Computed values

[r2SCAN] YCrCoSi2 in P4/nmm, (103)-oriented surface: surface formation energy = 1.7 J m⁻²
[r2SCAN] MnCo2As in I-4, (100)-oriented surface (remark: perhaps lowered by a distortion): surface formation energy = 0.9 J m⁻²
[r2SCAN] Li4Pm2TlAl in R-3m, (0001)-oriented surface: surface formation energy = 1.0 J m⁻²
[r²SCAN+rVV10] AcAgCdSb2 in P3m1, (0001)-oriented surface (remark: may be polar): surface formation energy = 0.6 J m⁻²
[r2SCAN] NaYbScS3 in C2/m, (10-1)-oriented surface: surface formation energy = 0.5 J m⁻²
[r2SCAN] Co2Pd5GaS2 in I4/mmm, (001) surface: surface formation energy = 0.8 J m⁻²
[r2SCAN] Sc2RhIr11Sn2B2 in Cm, (111) surface: surface formation energy = 2.2 J m⁻²
[r2SCAN] Ca2ReO4 in Pbca, (100)-oriented surface: surface formation energy = 1.3 J m⁻²
[r2SCAN] Fe2CoNi in P4/mmm, (110)-oriented surface: surface formation energy = 2.1 J m⁻²
[r2SCAN] FeCr3TiTe6 in R3, (10-11) surface: surface formation energy = 0.5 J m⁻²
[r2SCAN] Rh7IrAl8 in P4/mmm, (113)-oriented surface: surface formation energy = 2.2 J m⁻²
[r2SCAN] Mg3Co2Ru in P-3m1, (10-11)-oriented surface: surface formation energy = 1.3 J m⁻²